| crystal | space group | system | method | remark | result |
|---|---|---|---|---|---|
| KAg2Te2 | P21/m | (001) surface | r2SCAN+rVV10 | - | work function 4.82 eV |
| monoclinic Ag2MgSiS4 | Pc, monoclinic | - | r2SCAN+rVV10 | - | bulk modulus 64 GPa |
| rhombohedral Rh4Ga3Si | R3, rhombohedral | - | r2SCAN | - | magnetic moment 0.00 μB per atom |
| tetragonal Li3W2N5 | I41, tetragonal | - | an optimally tuned hybrid (PBE-based, with a spin-orbit correction) | - | theoretical excess of the least direct gap over the band gap, by the optimally tuned hybrid 0.05 eV |
| tetragonal PbMg7Hg4Zn4S16(101) | I-4, tetragonal | - | r2SCAN | perhaps lowered by a distortion | surface energy 0.60 J/m² |
| thortveitite-type In2Si2O7 | - | interstitial hydrogen | derived from HSE06, and from the study of a defect (r2SCAN, against HSE06's band edges, with one trapped carrier's self-interaction removed), and from the study of a defect (r2SCAN, against HSE06's band edges) | - | formation energy of H⁺ at hydrogen's donor level 2.23 eV |
| Zn2Sn2As3P | C2 | (11-1) surface | r2SCAN+rVV10 | - | semilocal electron affinity 4.51 eV; semilocal ionisation energy 5.09 eV |
| tetragonal Ti2CuSi2(201) | P4/mbm, tetragonal | - | r2SCAN | - | surface energy 1.77 J/m² |
| triclinic Cu8Ga7MoO16 | P1, triclinic | - | r2SCAN | - | bulk modulus 110 GPa |
| monoclinic MgScAlO4 | C2/m, monoclinic | - | r2SCAN+rVV10 | - | volume 10.7 Å³ per atom |
| rhombohedral TlTbTe2 | R-3m, rhombohedral | - | r2SCAN+rVV10 | 4f moments left out | magnetic moment 0.00 μB per atom |
| NiPdGa | Pnma | - | r2SCAN+rVV10 | - | magnetic moment 0.00 μB per atom |